First-principles data

| compound | space group | method | states at Fermi level with spin-orbit coupling [per eV per atom] |
|---|---|---|---|
| Ba3Ti2TaO9 | P-3m1 | r2SCAN+U | 0.14 |
| U2IrC2 | #139 | DFT (r2SCAN) | 0.87 |